We ran LC-ωPBE-D3(BJ)/SMD//B3LYP-D4 on HF-induced Si–C bond scission in Si(OH)3–CH3 (low-k OSG cluster model) in water (with 6 extra explicit water molecules and 1 M etchant, via an associative route) (remark: this method missed its lab check) and found that its ΔG(separated reactants → reactant complex) at 25 °C is 22.8 kJ mol⁻¹, its Gibbs energy of activation for TS1 measured from the separated reactants (Si-F formation and H transfer, 25 °C) is 72.9 kJ mol⁻¹, its Gibbs free energy of the intermediate (adduct) relative to the separated reactants at 25 °C is 41.1 kJ mol⁻¹, its ΔG(25 °C) for separated reactants → TS2 (3 H transfers accompanying Si–C cleavage) is 174.3 kJ mol⁻¹ and its product-complex free energy at 25 °C, referenced to the free reactants is -74.6 kJ mol⁻¹. We ran r2SCAN-D4/SMD//B3LYP-D4 on the aqueous hydrolysis of the germanium model compound Ge(OH)2F-GeH3 at the Ge-Ge bond (3 additional explicit water molecules, pure water, associative mechanism) (remark: this method missed its lab check) and found that its ΔG(separated reactants → reactant complex) at 25 °C is 12.9 kJ mol⁻¹, its Gibbs free energy of the first transition state (Ge-O bond formation and 2 H transfers) relative to the separated reactants at 25 °C is 42.2 kJ mol⁻¹, its G(first intermediate, adduct) − G(separated reactants) at 25 °C is 41.4 kJ mol⁻¹, its G(TS2) − G(separated reactants) for the Ge–Ge bond-breaking step at 25 °C is 149.1 kJ mol⁻¹ and its Gibbs free energy of the second intermediate (bond cleaved, new group on the central atom) relative to the separated reactants at 25 °C is 142.4 kJ mol⁻¹. We ran ωB97M-V/C-PCM//B3LYP-D4 on the aqueous-phase oxidation of Si(OH)F2-GeH3 (a model cluster for SiGe) with H2O2 at the Si-Ge bond (stepwise oxidative pathway, 1 M etchant, 3 added explicit waters) (remark: this method missed its lab check) and found that its ΔG(separated reactants → reactant complex) at 25 °C is 31.0 kJ mol⁻¹, its Gibbs free energy of the intermediate (adduct) relative to the separated reactants at 25 °C is 52.1 kJ mol⁻¹, its Gibbs energy at 25 °C of the 2nd TS (forming bond Ge–O, breaking bonds Si–Ge and O–O, one hydrogen transfer) minus that of the separated reactants is 75.2 kJ mol⁻¹ and its product-complex free energy at 25 °C, referenced to the free reactants is -453.5 kJ mol⁻¹. When H2O2-induced Si–Ge bond oxidation with F⁻ participation in aqueous medium for a cluster mimicking SiGe (SiH(OH)2-GeH3) (3 more explicit waters, c(etchant) = 1 mol/L, etchant preassembled, oxidation in multiple steps) is calculated with ωB97M-V/C-PCM//B3LYP-D4 (remark: this method missed its lab check), the ΔG(separated reactants → reactant complex) at 25 °C is 2.1 kJ mol⁻¹, the Gibbs free energy change at 25 °C from the separated reactants to transition state 1 (Si-F bond-forming step) is 29.8 kJ mol⁻¹, the G(first intermediate, adduct) − G(separated reactants) at 25 °C is 17.6 kJ mol⁻¹, the Gibbs free energy of the second intermediate (bond cleaved, new group on the central atom) relative to the separated reactants at 25 °C is -14.7 kJ mol⁻¹, the Gibbs energy of the third transition state relative to the separated reactants (Ge-O forms, O-O breaks and 2 H transfers, 25 °C) is 39.6 kJ/mol and the product-complex free energy at 25 °C, referenced to the free reactants is -464.4 kJ mol⁻¹. When the aqueous cleavage of the Si-N bond of SiCl(OH)2-NHSiH3 (a cluster model of nitride with leftover Cl) by OH⁻ with N(CH3)4⁺ (reactants plus 3 explicit H2O, preformed etchant complex conc. 1 M, associative mechanism) is calculated with ωB97M-V/C-PCM//B3LYP-D4 (remark: this method missed its lab check), the ΔG(separated reactants → reactant complex) at 25 °C is -41.7 kJ mol⁻¹, the Gibbs energy of activation for TS1 measured from the separated reactants (Si-O formation and H transfer, 25 °C) is 19.7 kJ mol⁻¹, the G(first intermediate, adduct) − G(separated reactants) at 25 °C is -45.4 kJ mol⁻¹, the ΔG(separated reactants → TS2) at 25 °C (H transfer) is 29.4 kJ mol⁻¹, the Gibbs free energy change from the separated reactants to the second intermediate, an adduct, at 25 °C is -0.6 kJ mol⁻¹ and the Gibbs free energy of TS3 (Si-N bond cleavage) relative to the separated reactants at 25 °C is 0.8 kJ mol⁻¹. When Si–O bond cleavage in Si(OH)3-OSiH3 (a cluster model of SiO2) by H3PO4 in aqueous solution (with 3 extra explicit water molecules and 1 M etchant, via an associative route) is calculated with r2SCAN-D4/SMD//B3LYP-D4 (remark: this method missed its lab check), the ΔG(separated reactants → reactant complex) at 25 °C is 4.8 kJ mol⁻¹. When B–O bond cleavage in B(OH)2-OSi(OH)3 (a borosilicate glass cluster model) by H3PO4 in aqueous solution (without additional explicit water molecules, etchant 1 mol L⁻¹, associative route) is calculated with ωB97M-V/C-PCM//B3LYP-D4 (remark: this method missed its lab check), the ΔG(separated reactants → reactant complex) at 25 °C is 1.8 kJ mol⁻¹, the Gibbs energy of activation for TS1 measured from the separated reactants (B-O formation and H transfer, 25 °C) is 49.7 kJ mol⁻¹, the Gibbs free energy of the intermediate (adduct) relative to the separated reactants at 25 °C is 47.4 kJ mol⁻¹, the relative free energy of TS2 at 25 °C (B-O cleavage, separated reactants taken as zero) is 50.2 kJ mol⁻¹ and the product-complex free energy at 25 °C, referenced to the free reactants is 18.4 kJ mol⁻¹. When the aqueous cleavage of the Si-O bond of SiF3-OSi(OH)3 (a cluster model of SiO2) by water (no further explicit waters, etchant at 1 mol/L, associative path) is calculated with ωB97M-V/SMD//B3LYP-D4 (remark: this method missed its lab check), the ΔG(separated reactants → reactant complex) at 25 °C is 5.1 kJ mol⁻¹, the Gibbs free energy change at 25 °C from the separated reactants to transition state 1 (Si-O bond-forming step) is 22.1 kJ mol⁻¹, the G(first intermediate, adduct) − G(separated reactants) at 25 °C is 18.6 kJ mol⁻¹, the ΔG(separated reactants → TS2) at 25 °C (H transfer) is 115.4 kJ mol⁻¹, the Gibbs free energy change from the separated reactants to the second intermediate, an adduct, at 25 °C is 38.3 kJ mol⁻¹ and the Gibbs free energy of TS3 (Si-O bond cleavage) relative to the separated reactants at 25 °C is 39.2 kJ mol⁻¹.